La2Te (I4/mmm) / r²SCAN+rVV10 / electron occupation of the 5d subshell per lanthanum atom 2.4 / occupied La 5d band centre relative to E_F -1.68 eV / electron occupation of the 4f subshell per lanthanum atom 0.1 / occupied La 4f band centre relative to E_F -1.44 eV / electron occupation of the 5s subshell per tellurium atom 1.5 / occupied Te 5s band centre relative to E_F -12.21 eV
RaSnB2O6 (R-3) / r²SCAN / electron occupation of the 2p subshell per oxygen atom 5.0 / DOS-weighted average of E − E_VBM over occupied O 2p states -2.45 eV